DFT results

Formula & Case & Theory & N(E) within ~0.2 eV of E$_{F}$ [states/eV per atom] \\
\hline
NbMoS$_{4}$ & nanosheet & PBEsol & 0.474 \\